First-principles data

## NaGaZr2O6 (P4/mmm)
DFT-PBEsol results
density: 4.538 g/cm³
mean distance to the nearest neighbour: 2.194 Å
lattice constant a: 4.073 Å
lattice constant c: 8.188 Å
mean distance from the Ga site to its 12 nearest neighbours: 2.744 Å